wurtzite gallium nitride, interstitial iron, in the growth that favours it most, with chemical potentials relative to the elements of -0.09 eV for Fe by r²SCAN with HSE06 band edges (remark: a lower state may be missing; an unsure finite-size correction; not checked against measurements) => formation energy at the VBM for charge state +3 1.20 eV
gaseous MoCl4(OMe), name: tetrachloro(methoxo)molybdenum by ωB97M-V//ωB97X-D3(BJ) => Mo 4d component of the MO emptied upon vertical ionization 60 %, Cl 3p component of the MO emptied upon vertical ionization 37 %, r_rms of the orbital vacated on vertical ionisation 1.7 Å
polar orthorhombic (Pca21) Hf₀.₅Zr₀.₅O₂ with Y on 6.25% of the cation sites and compensating vacancies on 1.56% of the O sites, (111) film at 0% biaxial strain, one quasi-random Hf15Zr15Y2O63 cell, uniform polarization reversal with oxygen crossing the cation planes, through Pbcm by r²SCAN+rVV10 => mean anion displacement relative to the cations 0.707 Å, average effective charge carried by an anion during switching -2.02 e
gaseous CuH(hfac), name: (hexafluoroacetylacetonato)hydridocopper by ωB97M-V//ωB97X-D3(BJ) => proportion of Cu 3d character in the extra electron's orbital in the optimised anion structure 56 %, proportion of Cu 4s character in the extra electron's orbital in the optimised anion structure 24 %, proportion of H 1s character in the extra electron's orbital in the optimised anion structure 13 %, proportion of O 2p character in the extra electron's orbital in the optimised anion structure 4 %, root-mean-square radius of the excess electron's orbital at the optimized anion geometry 1.4 Å
melt-quenched amorphous InGaZnO₄ (quench rate 270 K/ps), Ga atom (bonded to 4 O; 2.83 Å from the defect) at interstitial H (charge -1; as a hydroxyl; nearest metals Ga at 2.3 Å, Ga at 2.8 Å, In at 3.3 Å, In at 3.3 Å and In at 3.6 Å) by LAK on r²SCAN geometries (remark: such values missed their lab check; a learned potential made the glass; metals trap two of the electrons, and in HSE06 such forms are almost never as stable as charge +1) => ⁷¹Ga quadrupole coupling constant (C_Q) 31.4 MHz
silicon and cerium co-doped HfO₂, monoclinic P21/c polymorph, 6.25% and 6.25% of cation sites respectively, stress-free, one quasi-random Hf28Si2Ce2O64 cell by r²SCAN+rVV10 => effective coordination number of Si 4.4, mean interatomic distance from Si to its bonded neighbors 1.717 Å, effective coordination number of Hf 6.4, mean interatomic distance from Hf to its bonded neighbors 2.116 Å, effective coordination number of Ce 6.4, mean interatomic distance from Ce to its bonded neighbors 2.245 Å
Si(100)-(2×1), with one OH and one H on each dimer, and every OH on the same side of the row, surface Si atom (bonded to H and 2 Si, and to Mo of the adsorbate; 1.5 Å below the adsorbate-free surface's top heavy atom) beside reacted MoO2Cl2 (inserted into a surface Si-Si bond), coverage 0.85 per nm² by r²SCAN on r²SCAN+rVV10 geometries (remark: other products may be lower) => atoms-in-molecules (AIM) charge on Si in the ground state 0.66 e, final-state partial charge on Si from Bader analysis, including the charge of the core hole -0.51 e
gas-phase electron-impact dissociative ionization e + ReO(OH) → Re(OH)⁺ + O + 2e by ωB97M-V//ωB97X-D3(BJ) (remark: not checked against measurements) => thermodynamic energy threshold E_thr at 0 K 14.48 eV